First-principles data

| Formula | Space group | System | Theory | Remark | Result |
|---|---|---|---|---|---|
| TaWS4 | P-6m2, No. 187 | lanthanum-on-tantalum substitution, 1/4 substitution | r2SCAN+D3(BJ) | - | density of states within about 0.4 eV of the Fermi level 0.227 states/eV per atom |
| AuCdSb | F-43m, No. 216 | - | DFT-PBE | doubtful | density of states within about 0.4 eV of the Fermi level 0.353 states/eV per atom |
| BiRuAl2O6 | R3 | - | DFT-PBEsol | doubtful | density of states within about 0.4 eV of the Fermi level 0.361 states/eV per atom; spin polarisation near the Fermi level -71.17 % |
| TiNb2Al9 | C2/m, No. 12 | neutral interstitial carbon, 36-atom simulation cell | DFT (r2SCAN) | - | density of states within about 0.4 eV of the Fermi level 0.206 states/eV per atom |